Calculated properties

## amorphous InZnO_x (In/Zn = 2/1), In atom (bonded to 6 O; 3.48 Å from the defect) at an O vacancy holding one H (charge +1; as H on metal; the missing O was bonded to 1 In and 2 Zn; nearest metals Zn at 1.9 Å, In at 1.9 Å, Zn at 2.4 Å, In at 3.4 Å and In at 3.5 Å)
DFT-r2SCAN results
remark: such values missed their lab check, which had only other elements; a learned potential made the glass
quadrupole coupling C_Q of ¹¹⁵In: -137 MHz
field-gradient asymmetry η: 0.03

## monoclinic ZrO₂, complex of a Mg atom occupying a Zr lattice site and an Y atom occupying a Zr lattice site, charge 0, spin 1/2, about C1 symmetry, nucleus: O with 3 Zr at 2.07 to 2.14 Å, 2.6 Å from the atom with the most spin
DFT-HSE06 results
net p spin on the atom (in its PAW sphere): 0.032 electrons

## AlH₂(CH₃)/D0_23-ZrAl₃(110) (Al-terminated)
detailed balance with unit sticking on RPBE//rev-vdW-DF2 results
remark: the same calculation in rev-vdW-DF2 missed its lab check on binding energies
log10 of the desorption rate constant in s⁻¹ (200 °C): -0.3
log10 of the desorption rate constant in s⁻¹ (300 °C): 2.8
log10 of the desorption rate constant in s⁻¹ (400 °C): 4.9

## Si₃N₄/GaN structure with polar interfaces, N atom (bonded to 2 Si at 1.73 to 1.77 Å and 1 Ga at 1.92 Å; 2.5 Å from the defect's centre; 1.2 Å into the amorphous Si3N4 from the interface at the Ga face (0001) of GaN) at an N vacancy (charge -1; 3.4 Å into the amorphous Si3N4 from the interface at the Ga face (0001) of GaN) in a stack
DFT-HSE06 results
remark: one small model of the interface
intrinsic-atomic-orbital (IAO) charge of N (ground state): -1.04 e